Computed values

Task: estimate the r2SCAN result for Pa3PuN7 (space group Cmcm, no. 63).
Answer: average Bader charge of Pa 2.63 e, average Bader charge of Pu 2.22 e and average Bader charge of N -1.44 e